First-principles data

Formula	Symmetry	System	Method	E_vac − EF [eV]
MnCu₃ intermetallic	Pm3̄m, cubic	(110) facet, top layer MnCu, then 2 Cu	DFT-r2SCAN	3.79
rock-salt GaTe	Fm-3m	(111) surface, ending in Te over Ga	DFT-r2SCAN	3.89
strontium chromium oxide (Sr₃Cr₂O₈)	R3̄m, rhombohedral	(101̄1) facet, top layer Sr, then Sr and O	DFT-r2SCAN	1.54
strontium bismuth oxide (Sr₃BiO₆)	P2₁/c, monoclinic	(113̄) facet, top layer O, then 2 O	DFT-r2SCAN	5.39
lanthanum antimonide (LaSb₂)	Cmce, orthorhombic	(110) facet, top layer LaSb₂, then LaSb₂	r2SCAN+rVV10	3.59
EuTl₃ intermetallic	Pm3̄m, cubic	(100) facet, top layer EuTl, then 2 Tl	DFT-r2SCAN	2.92
Ni3Ge	I4/mmm	(101) surface, ending in Ni over Ni and Ni	DFT-r2SCAN	4.68
CaLaRh2N2	P-4m2	(100) surface, ending in CaLaN over Rh2N	DFT-r2SCAN	2.52
manganese arsenide (Mn₃As₂)	C2/m, monoclinic	(201̄) facet, top layer half a plane of Mn, then MnAs	DFT-r2SCAN	3.92
NiCu₃ intermetallic	Pmmm, orthorhombic	(012) facet, top layer NiCu₃, then NiCu₃	DFT-r2SCAN	4.94
CoMnS2	P-4m2	(001) surface, ending in S over CoMn	r2SCAN+rVV10	5.30
C15b Laves phase CaMgNi₄(100) surface	-	top layer 2 Ni, then Mg	DFT-r2SCAN	4.22